HSE run on rutile SnO2 in P4_2/mnm, substitutional Mn on the Sn site (MnSn), -1 charge state, total spin 2, close to C2h finished: integrated spin density summed over all Mn sites = 3.81 electrons, integrated spin density summed over all O sites = 0.16 electrons, integrated spin density summed over all Sn sites = 0.03 electrons